Simulation summary

According to DFT (r2SCAN), the (112) facet of Mo2Si (I4/mcm) has an E_surf of 2.48 J m-2.
According to DFT (r2SCAN), the (100) surface of AgCuZnGeTe4 (I-4) has an E_surf of 0.52 J m-2.
At the DFT (r2SCAN) level, the (211) surface of LiMgP (P-43m) shows an E_surf of 0.99 J m-2.
According to DFT (r2SCAN), the (2-1-11) facet of Ag3O (P-31m) has an E_surf of 0.87 J m-2.
According to r2SCAN+rVV10, the (100) facet of Y3CSb (P4/mbm) has an E_surf of 1.21 J m-2.
According to DFT (r2SCAN), the (30-31) facet of CaCu5 (P6/mmm) has an E_surf of 1.34 J m-2.
At the DFT (r2SCAN) level, the (211) surface of GaPO4 (I-4) shows an E_surf of 1.11 J m-2.
At the DFT (r2SCAN) level, the (110) facet of Ca2YIr4Ge4 (I-42m) shows an E_surf of 1.42 J m-2.
According to r2SCAN+U, the (310) surface of Ni2SiO4 (Fd-3m) has an E_surf of 1.91 J m-2.
At the DFT (r2SCAN) level, the (100) facet of CaAgZn (Pnma) shows an E_surf of 0.86 J m-2.
According to DFT (r2SCAN), the (221) facet of K3VO4 (P213) (remark: perhaps lowered by a distortion) has an E_surf of 0.38 J m-2.
At the r2SCAN+rVV10 level, the (101) facet of Ga2TeS2 (I41md) (remark: may be polar) shows an E_surf of 0.67 J m-2.
At the DFT (r2SCAN) level, the (10-11) surface of Nb3AlC2 (P63/mmc) shows an E_surf of 2.36 J m-2.
At the DFT (r2SCAN) level, the (110) facet of Cu3PSe3S (Cm) (remark: may be polar) shows an E_surf of 0.43 J m-2.
According to DFT (r2SCAN), the (001) facet of NiMnFeO4 (Imma) has an E_surf of 1.43 J m-2.
According to r2SCAN+rVV10, the (10-10) surface of wurtzite LaN (P63mc) has an E_surf of 0.98 J m-2.